Computed values

compound & symmetry & theory & result \\
\hline
Y$_3$Ir & Pnma & r2SCAN & transport spin polarization (negative if minority spins dominate) 0.0 %; ω$_p$,min over all directions 1.63 eV; highest Drude plasma frequency along any direction 1.87 eV; electron mean free path–resistivity product λρ_0 32.8 10⁻¹⁶ Ω m²; resistivity–mean free path product along the most favorable axis 30.2 10⁻¹⁶ Ω m²; worst-axis ρλ product 34.4 10⁻¹⁶ Ω m² \\
LuRh$_3$B$_2$ & P6/mmm & PBE & transport spin polarization (negative if minority spins dominate) 0.0 %; plasma frequency anisotropy (ω$_p$,max − ω$_p$,min) 4.67 eV \\
ThPd$_2$H & I4/mmm & r²SCAN+rVV10 & transport spin polarization (negative if minority spins dominate) 0.0 %; Fermi velocity (RMS average) 4.35 10⁵ m/s; ω$_p$,min over all directions 2.99 eV; electron mean free path–resistivity product λρ_0 15.0 10⁻¹⁶ Ω m²; resistivity–mean free path product along the most favorable axis 12.6 10⁻¹⁶ Ω m²; worst-axis ρλ product 24.2 10⁻¹⁶ Ω m² \\
TaNb4Te4 & P-1 & r2SCAN & transport spin polarization (negative if minority spins dominate) 0.0 %; ω$_p$,min over all directions 1.18 eV; highest Drude plasma frequency along any direction 1.85 eV; electron mean free path–resistivity product λρ_0 53.4 10⁻¹⁶ Ω m²; resistivity–mean free path product along the most favorable axis 40.7 10⁻¹⁶ Ω m²; worst-axis ρλ product 85.6 10⁻¹⁶ Ω m² \\
TaTe$_3$ & P2$_1$/m & r2SCAN & transport spin polarization (negative if minority spins dominate) 0.0 %; ω$_p$,min over all directions 0.99 eV; highest Drude plasma frequency along any direction 5.45 eV; electron mean free path–resistivity product λρ_0 30.2 10⁻¹⁶ Ω m²; resistivity–mean free path product along the most favorable axis 14.2 10⁻¹⁶ Ω m²; worst-axis ρλ product 226.1 10⁻¹⁶ Ω m² \\
CaTl3 & Pm-3m & r²SCAN+rVV10 & transport spin polarization (negative if minority spins dominate) 0.0 %; Fermi velocity (RMS average) 11.05 10⁵ m/s; ω$_p$,min over all directions 7.53 eV; electron mean free path–resistivity product λρ_0 9.9 10⁻¹⁶ Ω m²; resistivity–mean free path product along the most favorable axis 9.9 10⁻¹⁶ Ω m²; worst-axis ρλ product 9.9 10⁻¹⁶ Ω m² \\
O3-NaTiO2 & R-3m & r2SCAN & transport spin polarization (negative if minority spins dominate) 0.0 %; ω$_p$,min over all directions 0.04 eV; highest Drude plasma frequency along any direction 2.87 eV; electron mean free path–resistivity product λρ_0 26.3 10⁻¹⁶ Ω m²; resistivity–mean free path product along the most favorable axis 17.5 10⁻¹⁶ Ω m²; Fermi velocity (RMS average) 2.75 10⁵ m/s \\
LuHf$_2$Ru$_3$Si$_3$ & Amm2 & r²SCAN+rVV10 & transport spin polarization (negative if minority spins dominate) 0.0 %; Fermi velocity (RMS average) 5.99 10⁵ m/s; ω$_p$,min over all directions 1.44 eV; electron mean free path–resistivity product λρ_0 20.2 10⁻¹⁶ Ω m²; resistivity–mean free path product along the most favorable axis 7.8 10⁻¹⁶ Ω m²; worst-axis ρλ product 121.0 10⁻¹⁶ Ω m² \\
Y2AlGe2 & Immm & r2SCAN & transport spin polarization (negative if minority spins dominate) 0.0 %; ω$_p$,min over all directions 3.21 eV; highest Drude plasma frequency along any direction 5.57 eV; electron mean free path–resistivity product λρ_0 15.9 10⁻¹⁶ Ω m²; resistivity–mean free path product along the most favorable axis 10.7 10⁻¹⁶ Ω m²; worst-axis ρλ product 24.3 10⁻¹⁶ Ω m² \\
ThPd & Pnma & r2SCAN & transport spin polarization (negative if minority spins dominate) 0.0 %; ω$_p$,min over all directions 3.19 eV; highest Drude plasma frequency along any direction 3.87 eV; electron mean free path–resistivity product λρ_0 16.1 10⁻¹⁶ Ω m²; resistivity–mean free path product along the most favorable axis 13.6 10⁻¹⁶ Ω m²; worst-axis ρλ product 18.0 10⁻¹⁶ Ω m² \\
Li3Y4Ir2I6 & Pm & r²SCAN+rVV10 & transport spin polarization (negative if minority spins dominate) 0.0 %; Fermi velocity (RMS average) 3.43 10⁵ m/s; ω$_p$,min over all directions 0.14 eV; electron mean free path–resistivity product λρ_0 43.2 10⁻¹⁶ Ω m²; resistivity–mean free path product along the most favorable axis 28.3 10⁻¹⁶ Ω m²; highest Drude plasma frequency along any direction 2.55 eV \\
delta-NbNi$_3$ & - & r2SCAN & transport spin polarization (negative if minority spins dominate) 0.0 %; ω$_p$,min over all directions 2.72 eV; highest Drude plasma frequency along any direction 3.84 eV; electron mean free path–resistivity product λρ_0 13.6 10⁻¹⁶ Ω m²; resistivity–mean free path product along the most favorable axis 10.5 10⁻¹⁶ Ω m²; worst-axis ρλ product 22.7 10⁻¹⁶ Ω m² \\
TlWO3 & Pm-3m & r2SCAN & transport spin polarization (negative if minority spins dominate) 4 %; ω$_p$,min over all directions 5.16 eV; highest Drude plasma frequency along any direction 5.16 eV; electron mean free path–resistivity product λρ_0 14.3 10⁻¹⁶ Ω m²; resistivity–mean free path product along the most favorable axis 14.3 10⁻¹⁶ Ω m²; worst-axis ρλ product 14.3 10⁻¹⁶ Ω m² \\
YZn10Al2 & Immm & r²SCAN+rVV10 & transport spin polarization (negative if minority spins dominate) 0.0 %; Fermi velocity (RMS average) 8.95 10⁵ m/s; ω$_p$,min over all directions 4.64 eV; electron mean free path–resistivity product λρ_0 17.5 10⁻¹⁶ Ω m²; resistivity–mean free path product along the most favorable axis 13.4 10⁻¹⁶ Ω m²; worst-axis ρλ product 21.6 10⁻¹⁶ Ω m² \\
K3Ni2P2 & C2/m & PBEsol & transport spin polarization (negative if minority spins dominate) 0.0 %; ratio of the largest to the intermediate principal plasma frequency 2.9 \\
Cu3P & P63/mmc & r²SCAN+rVV10 & transport spin polarization (negative if minority spins dominate) 0.0 %; Fermi velocity (RMS average) 6.99 10⁵ m/s; ω$_p$,min over all directions 2.33 eV; electron mean free path–resistivity product λρ_0 51.9 10⁻¹⁶ Ω m²; resistivity–mean free path product along the most favorable axis 43.6 10⁻¹⁶ Ω m²; worst-axis ρλ product 84.4 10⁻¹⁶ Ω m² \\